First-principles data

compound & theory & shortest bond from adsorbate Ti to surface Si [Å] & shortest bond from adsorbate Ti to surface Ti [Å] & shortest bond from adsorbate Br to surface Ti [Å] & Ti-Br bond length within the adsorbate [Å] \\
\hline
TiBr adsorbed on Si/Ti-terminated C54-TiSi2(131) (axes a < b < c) & rev-vdW-DF2 & 2.31 & 2.89 & 2.62 & 2.58 \\